Computed values

* the gas-phase ion-pair formation e⁻ + CuCp(NCMe) → Cu(NCMe)⁺ + Cp⁻ + e⁻, NCMe: acetonitrile: B2GP-PLYP-D3(BJ)//ωB97X-D3(BJ) (remark: not checked against measurements) 0 K thermochemical limit for the reaction 7.23 eV
* reaction TiCpCl3* → TiCl3* + (Cp)* on Si-terminated TiSi(210) (axes b < c < a): harmonic transition-state theory on optB88-vdW//rev-vdW-DF2 (remark: the same calculation in rev-vdW-DF2 missed its lab check on barriers; DFT didn't follow the whole path) base-10 logarithm of the forward reaction rate constant in s⁻¹ at 200 °C 5.1, base-10 logarithm of the forward reaction rate constant in s⁻¹ at 300 °C 6.5, base-10 logarithm of the forward reaction rate constant in s⁻¹ at 400 °C 7.5, log10 of the site-normalized backward rate constant in s⁻¹ at unit coverages, 300 °C 3.8, log10 of the reactive sticking probability at 300 °C 0.0
* aqueous [Bi(C₆H₅N₃)(H₂O)₈]³⁺ ion, tricapped trigonal prismatic, singlet, ligand bound by 1 ring N, protonated at ring N; ligand, in any protonation state: benzotriazole: B3LYP-D4/C-PCM with no outer waters O–H bond length for the most positively charged H 0.972 angstrom, E_ZPE 796.5 kJ mol⁻¹, CN of Bi 9
* gaseous MoH(CO)3, name: tricarbonylhydridomolybdenum: ωB97M-V//ωB97X-D3(BJ) cation energy change on optimisation from the neutral molecule's geometry -1.07 eV, energy change of the anion on relaxation from the neutral geometry -0.62 eV
* amorphous indium gallium zinc oxide with an atomic ratio of In:Ga:Zn = 3:1:1, Ga atom (bonded to 5 O; to 4 O without the defect; 2.54 Å from the defect) at interstitial H (charge +1; as a hydroxyl; nearest metals Ga at 2.5 Å, Zn at 2.6 Å, In at 2.7 Å, In at 2.9 Å and In at 3.1 Å): HSE06 on r2SCAN geometries (remark: such values missed their lab check; a learned potential made the glass) nuclear quadrupole coupling constant C_Q of ⁷¹Ga -23.3 MHz
* CH₃CH* → CH₃C* + H* on the Si-terminated (101̄1) surface of hexagonal MoSi₂: optB88-vdW//rev-vdW-DF2 (remark: the same calculation in rev-vdW-DF2 missed its lab check) forward activation barrier from the adsorbed reactant 0.86 eV
* phosphosilicate glass with one P to eight Si (modelled as Si32P4O74), one NH3 molecule, at one cell's bottleneck, in a ring of 11 Si, 1 P and 12 O atoms, centred 1.79 Å from the nearest atom of the undisturbed glass, closest contact N to Si 1.94 Å: r2SCAN+rVV10 (remark: not checked against measurements; the glass is a bond-switching model) percolation barrier for permeation through the glass, measured from the free gas 0.08 eV, diffusion barrier (highest point on the lowest-barrier path through the glass, relative to the lowest-energy site) 0.79 eV, zero-point contribution to the permeation barrier 0.16 eV
* monoclinic HfO₂ (space group P2₁/c, no. 14), hafnium-site rhenium, total magnetic moment 3 μB for q = -2 and 2 μB for q = -3, metastable configuration at q = -3: r²SCAN (remark: one charge is never the lowest (negative U); the spin is unsure; one charge would lose its carrier to a band; such barriers missed their lab check, and real ones can be far lower) classical electron-capture energy barrier from the crossing of the configuration-coordinate curves, initial charge -2 0.24 eV
* a 6-atom Mn cluster on Ru(0001), unreacted with the surface: r2SCAN+rVV10 (remark: this method missed its lab check; a larger cell may hold a lower, longer shape; the program warned about an electronic state) energy of the heaped or upright form less the flat-lying form 1.50 eV
* thermal ALD of NiAl on Al/Ni-terminated NiAl(110) from Ni(tmeda)Cl2, then Al(CH3)3, then H2, doses: 10 Pa for 2 s then 100 Pa for 10 s then 100 Pa for 10 s, with 5 s purges, tmeda: tetramethylethylenediamine: a mean-field microkinetic model on optB88-vdW//rev-vdW-DF2 (worse than guessing on published processes) (remark: this model missed its lab check; the model has no sink for the precursor's carbon, so any that stays limits growth; no growth of NiAl, with solid C favoured; that may be false, as this functional puts deposition too far uphill; not yet steady; a gap in growth may be false, as a full layer can jam in the model) net Al atom uptake per ALD cycle at 200 °C 0.00 atoms/nm², net Ni atom uptake per ALD cycle at 200 °C 0.00 atoms/nm²
* one Mn atom on a free-standing octahedral (1T) ZrS₂ monolayer missing one S atom from its upper face: HSE06+rVV10 on r2SCAN+rVV10 geometries (remark: the same calculation in r2SCAN+rVV10 missed its lab check) relative energy of the permeation transition state (reference: isolated atom) -0.42 eV, energy difference between the penetration transition state and an adatom on the pristine sheet, positive if the transition state is higher 1.91 eV
* InGaZnO₄ in a low-density amorphous state at 5.53 g/cm³, Ga atom (bonded to 4 O; 3.04 Å from the defect) at an O vacancy holding one H (charge -1; as H on metal; the missing O was bonded to 2 In, 1 Ga and 1 Zn; nearest metals Zn at 1.6 Å, In at 2.0 Å, In at 2.7 Å, Ga at 3.3 Å and Zn at 3.4 Å): r²SCAN (remark: not checked against measurements; a learned potential made the glass; metals trap two of the electrons, and in HSE06 such forms are almost never as stable as charge +1; includes a lasting rearrangement of the glass; without the cell's charged background, about 0.2 eV higher per unit of positive charge; with the core hole its sign may differ) initial-state gallium 1s core-electron binding energy minus its mean value in the film without defects 0.21 eV, Ga 1s binding energy shift without final-state effects, relative to the same atom in the absence of the defect 0.27 eV
* transition state in the aqueous cleavage of the Sn-O bond of Sn(OH)3-OSn(OH)3 (a cluster model of SnO2) by acid hydrolysis with H3O⁺, 2 further explicit waters, etchant at 1 mol/L, hydrolysis; at this point: Sn-O breaks: B3LYP-D4/C-PCM length of the Sn–O bond to the leaving group 2.992 angstrom, unsigned wavenumber of the imaginary mode 94 cm^-1
* elementary step Ir(cyclo[CCHCHCHCH])* → Ir* + cyclo[CCHCHCHCH]* over IrAl(110) with mixed Al/Ir termination: rev-vdW-DF2 Ir–C distance in the transition state, breaking bond 2.63 angstrom, TS imaginary mode frequency with a frozen slab (absolute value) 129 cm^-1, total net Bader charge of the adsorbed species in the TS geometry -1.55 e, zero-point energy contribution to the forward activation barrier -0.06 eV
* bare Mo(110), reaction OH* → O* + H* (ligand's decomposition on a metal; following H2O → OH* + H), 1.12 nm² cell: RPBE//r2SCAN+rVV10 (remark: not checked against measurements) reaction energy ΔE -1.04 eV, E_rxn to the product, at the best site located -1.10 eV
* O vacancy in amorphous In–Ga–O with a cation ratio In:Ga of 2:1, arithmetic mean over O sites with 3-fold coordination by In: r²SCAN (remark: a learned potential made the glass; not checked against measurements) relative energy with respect to the average oxygen site, charge +2 -0.01 eV
* alpha-quartz SiO2 (space group P3221), Zr on Si's site next to interstitial O, charge +2, spin 1, about C1 symmetry, nucleus: O with 1 O at 1.22 Å, part of the defect and with the most spin: r2SCAN on HSE06 geometries eQV_zz/h at the ¹⁷O nucleus -8.79 MHz, atomic spin population (Voronoi partitioning) 1.131 electrons
* slab of Si(110) whose top-layer atoms are each capped with one H, etch step (*Si)(*SiH)SiF2 + HF(g) + HF(g) → (*SiH)SiF3 + *SiH + HF(g) (HF breaking the Si-Si back bond, with a second HF as the proton's relay; once the site has reacted with 1 HF), 1.25 nm² supercell: r2SCAN+rVV10 (remark: not checked against measurements) pre-reaction coadsorption energy of the two molecules (negative values indicate binding) -0.75 eV, reaction energy from separated reactants to separated products -1.98 eV, ΔE (separated reactants → adsorbed products) -2.14 eV, desorption energy of the gas-phase product 0.16 eV
* gaseous IrCp(py), name: (cyclopentadienyl)(pyridine)iridium: binary-encounter-Bethe (BEB) theory on Hartree-Fock orbitals with an ωB97M-V threshold (remark: not checked against measurements; Hartree-Fock's electronic state may differ from DFT's) Maxwellian electron-impact ionization rate coefficient at Te = 2 eV 1.2e-15 m³/s, Maxwellian electron-impact ionization rate coefficient at Te = 3 eV 7.8e-15 m³/s, Maxwellian electron-impact ionization rate coefficient at Te = 5 eV 4.3e-14 m³/s, Maxwellian electron-impact ionization rate coefficient at Te = 10 eV 2e-13 m³/s
* isolated neutral As–Sr atom pair, lowest-energy electronic solution found, vs. two non-interacting atoms: scalar-relativistic PBE0 (remark: not checked against measurements) interaction energy at a separation of 1.3 Å 48.04 eV, interaction energy at a separation of 1.4 Å 32.30 eV, interaction energy at a separation of 1.5 Å 21.81 eV, interaction energy at a separation of 1.6 Å 14.79 eV, interaction energy at a separation of 1.8 Å 6.462 eV, interaction energy at a separation of 2 Å 2.247 eV
* CH₃C(CH)NC(CH₃)NC(CH₂)CH₂* + O* → CH₃C(C)NC(CH₃)NC(CH₂)CH₂* + OH* on Cu(111): r2SCAN+rVV10//rev-vdW-DF2 (remark: not checked against measurements) reaction energy with each species adsorbed separately 0.40 eV
* bare Cu(111) vs. a-Al₂O₃ (7.2 OH/nm²), initial uptake of trichloro(cyclopentadienyl)hafnium with no inhibitor, p_precursor = 10 Pa: transition-state theory on optB88-vdW//r2SCAN+rVV10 (no better than guessing on published processes) (remark: r2SCAN+rVV10 missed its lab check on sticking probabilities; first steps on ideal surfaces, not a film's selectivity; one patch of a glass that a learned potential made; the limits are for a further step that takes 1 s or no time; the slab has a lower form; this approach missed its lab check on selectivity; uptake on Al2O3 may be too high) lower bound on log10(r_uptake on Cu(111) / r_uptake on Al₂O₃) at 150 °C -8.9, lower bound on log10(r_uptake on Cu(111) / r_uptake on Al₂O₃) at 250 °C -10.6, lower bound on log10(r_uptake on Cu(111) / r_uptake on Al₂O₃) at 350 °C -11.7, upper limit of log10 of the uptake rate on Cu(111) over that on Al₂O₃ at 150 °C 0.0, upper limit of log10 of the uptake rate on Cu(111) over that on Al₂O₃ at 250 °C -0.3, upper limit of log10 of the uptake rate on Cu(111) over that on Al₂O₃ at 350 °C -0.8
* bare W(110) vs. a-SiO₂ (4.1 OH/nm²), initial uptake of dichlorobis(cyclopentadienyl)hafnium after the inhibitor acetylacetone (enol) (100 Pa; a layer with a one-molecule gap in each cell wherever it stays), p_precursor = 10 Pa: transition-state theory on optB88-vdW//r2SCAN+rVV10 (no better than guessing on published processes) (remark: r2SCAN+rVV10 missed its lab check on sticking probabilities; first steps on ideal surfaces, not a film's selectivity; one patch of a glass that a learned potential made; the limits are for a further step that takes 1 s or no time; the reference surface relaxed to a lower form; the slab has a lower form; this approach missed its lab check on selectivity; uptake on SiO2 may be too low; uptake on W(110) may be too high) lower bound on log10(r_uptake on W(110) / r_uptake on SiO₂) at 150 °C 0.0, upper limit of log10 of the uptake rate on W(110) over that on SiO₂ at 150 °C 1.1
* polar orthorhombic (Pca21) Hf0.5Zr0.5O2 with Ga on 6.25% of the cation sites and compensating vacancies on 1.56% of the O sites, (111) film at +1% biaxial strain, one quasi-random Hf15Zr15Ga2O63 cell, uniform polarization reversal with the polar and spacer layers swapping roles: r2SCAN+rVV10 mean anion displacement relative to the cations 0.467 angstrom, Z* of an anion averaged over its travel -1.95 e
* a C dangling bond (backed by three Si) near the interface of Al2O3 on 4H-SiC(0001), 1.0 Å into the 4H-SiC from interface 2, the C face, (000-1), of 4H-SiC against Al2O3, total charge +1, reaction: C-H → bare C + H in a nearby bond: HSE06 + transition-state theory with a kT/h prefactor (remark: one path at one site in one model; the products have a lower arrangement; this method missed its lab check) base-10 logarithm of the reverse rate constant (s⁻¹) including zero-point energy at 125 °C -9.5, base-10 logarithm of the reverse rate constant (s⁻¹) including zero-point energy at 400 °C -0.1
* rutile GeO₂ (space group P4₂/mnm, no. 136), oxygen-site fluorine neighboring a missing oxygen atom, ground-state configuration in each charge state: HSE (remark: not checked against measurements) formation energy change ΔE_form at the VBM for defect charge +1 and a -1.5% hydrostatic change in cell volume 86 meV, formation energy change ΔE_form at the VBM for defect charge +1 and a +1.5% hydrostatic change in cell volume -100 meV, change in defect formation energy at -2% biaxial strain in the (001) plane for charge state +1, with the Fermi level at the VBM 337 meV, change in defect formation energy at +2% biaxial strain in the (001) plane for charge state +1, with the Fermi level at the VBM -442 meV, strain-induced shift in formation energy for the lowest-energy defect orientation, uniaxial stress along [100], -1% strain, q = +1, EF = E_VBM 45 meV, strain-induced shift in formation energy for the lowest-energy defect orientation, uniaxial stress along [100], +1% strain, q = +1, EF = E_VBM -64 meV
* MgO in the rock-salt structure with Be occupying 1 of the 16 Mg sites in the cell, +2% biaxial strain in the (001) film plane, Cm symmetry, axes of the pseudocubic cell with a ≤ b: GGA-PBEsol (remark: the same calculation in PBEsol on the r2SCAN+rVV10 structure missed its lab check) electronic dielectric constant along a 3.25, clamped-ion permittivity along the b axis 3.25, c-axis electronic dielectric constant 3.18
* gaseous GeH2(PH3), name: dihydrido(phosphine)germanium: ωB97M-V//ωB97X-D3(BJ) Ge 4p character of the excess-electron orbital in the fragmented anion 95 %, root-mean-square radius of the orbital occupied by the excess electron in the dissociated anion 2.2 angstrom
* F-43m GaAs host with silicon incorporated at 3.7% of the gallium lattice positions (8.1×10²⁰ cm⁻³), periodic charge-neutral doping, pristine r2SCAN lattice constants: r²SCAN (remark: rough, as the carriers share unlike valleys) mean Δa/a0 (free cell) 0.119 %, (Δa/a)/N_dopant 1.46 Å^3
* amorphous In-Ga-Zn oxide (In:Ga:Zn = 5:1:6), O atom (neighbours Zn at 1.94 Å (which has 4 O), Zn at 1.96 Å (4 O), Zn at 1.96 Å (4 O), In at 2.28 Å (6 O); 3.84 Å from the defect) at an O vacancy holding one H (charge +1; as H on metal; the missing O was bonded to 2 In and 2 Zn; nearest metals Zn at 2.0 Å, In at 2.2 Å, Zn at 2.2 Å, In at 2.3 Å and Ga at 3.7 Å): LAK ΔSCF on r2SCAN geometries (remark: not checked against measurements; a learned potential made the glass; without the cell's charged background, about 0.2 eV higher per unit of positive charge) O 1s binding energy relative to the average for oxygen in the defect-free film -0.16 eV
* [Ni(HO₂)₂(H₂O)₄] in aqueous solution, octahedral, triplet, ligand bound by 2 O, protonated at O ×2; ligand, in any protonation state: peroxide: ωB97M-V/SMD//B3LYP-D4 with no outer waters Wiberg bond order of the Ni–O bond to the ligand 0.24, min. Ni–O(aqua) Wiberg bond order (WBO) 0.14, largest Ni–O(water) Wiberg bond index 0.15
* clean W(110), tetraisopropoxohafnium adsorbed on a full inhibitor layer of bis(dimethylamino)dimethylsilane (bound by SiMe2(NMe2)2 → SiC4H12N* + C2H6N*; 1.3 per nm²), less one molecule per cell,, 10 Pa gas pressure, 1.48 nm² cell: transition-state theory on optB88-vdW//r2SCAN+rVV10 (remark: not checked against measurements; with estimated vibrations) lg θeq for molecular adsorption at 250 °C, with no reactions considered 0.0